Calculated properties

Task: estimate the r2SCAN result for tetragonal Mg3CuGa12 (P4/mmm).
Answer: g(E_F) 0.35 per eV per atom

Task: estimate the r2SCAN result for rhombohedral ThPaO4 (R-3m).
Answer: ΔH_f -4.00 eV/atom

Q: What does r2SCAN give for tetragonal TbAg2Si2 (I4/mmm)?
A: The volume-normalized absorption cross section of a small nanosphere in water (400–700 nm) is 16 μm²/μm³ and the volume-normalized absorption cross section of a small nanosphere in water (700–1350 nm) is 6.9 μm²/μm³.

Q: What does r2SCAN give for TiVGeC (P-3m1) (remark: metallic, and in good metals electrons carry most of the heat)?
A: The ratio of bulk modulus to shear modulus is 1.51, the speed of longitudinal sound waves is 7.52 km s⁻¹, the shear wave velocity is 4.46 km s⁻¹, the average speed of sound is 4.94 km s⁻¹, the Debye temperature (Θ_D) is 634 K and the minimum lattice thermal conductivity κ_min is 1.7 W/m·K.

Task: estimate the r²SCAN+U+rVV10 shifted to the HSE06 gap result for tetragonal K2VCl4 (I4/mmm).
Answer: index of refraction at 589 nm for light polarized perpendicular to the c-axis 1.69 and refractive index along the c axis at 589 nm 1.68

Q: What does r²SCAN+rVV10 give for monoclinic NaIrCl4 (C2/m)?
A: The zz component of the Na electric-field-gradient tensor in its principal axis system is 1.18 ×10²¹ V/m², the quadrupole asymmetry parameter for sodium is 0.73, the magnitude of the Na quadrupole coupling constant is 2.97 MHz and the highest pure quadrupole resonance frequency of sodium is 1.61 MHz.

Task: estimate the r²SCAN + SOC result for monoclinic KYbBr3 (Cm).
Answer: hole-band spin splitting 5 meV, valence-band linear Rashba/Dresselhaus spin-splitting coefficient 0.08 eV Å, conduction-band spin splitting 0.00 meV and coefficient α of the linear-in-k spin splitting in the conduction band 0.09 eV Å

Task: estimate the r²SCAN+U+rVV10 result for orthorhombic titanium oxybromide (Pmmn).
Answer: largest on-site spin moment (sphere-integrated) 0.68 μ_B

Q: What does r2SCAN give for monoclinic MgPd3Pt6 (P21/m)?
A: The average volume per atom is 15.1 Å^3/atom.

Q: What does r2SCAN give for rhombohedral Ba3Pt2O9 (R-3c)?
A: The g(E_F) is 0.29 per eV per atom.

Q: What does r²SCAN shifted to the HSE06 gap give for monoclinic Na2CrHf2S6 (C2/m)?
A: The n(589 nm) at 24° from the a axis is 2.52, the index of refraction at 589 nm for light polarized 40° from the c-axis is 2.31 and the refractive index at 589 nm for light polarized along b is 2.56.

Task: estimate the r2SCAN result for TaNiAu2 (P4mm).
Answer: ε_2^inter(3 eV) 15 and ε_2^inter(5 eV) 7.6

Task: estimate the r²SCAN shifted to the HSE06 gap result for orthorhombic K2MgHF3 (Immm).
Answer: refractive index n_a at 589 nm 1.47, refractive index at 589 nm for light polarized along b 1.46 and refractive index along the c axis at 589 nm 1.46

Q: What does r2SCAN give for monoclinic CsGdMo2O8 (P2/c)?
A: The valence-band separation E_v1 − E_v2 within the VBM spin channel is 0.00 eV.

Q: What does HSE06 give for triclinic (C4H8N10)Cl2·2H2O (P-1)?
A: The calculated E_g^dir is 3.44 eV and the calculated energy gap including spin-orbit interaction is 3.37 eV.

Task: estimate the r²SCAN+rVV10 result for KErIn2Br6 (R3).
Answer: shortest Er–Br bond length 2.74 Å, shortest K–Br bond length 3.13 Å and shortest In–Br bond length 3.23 Å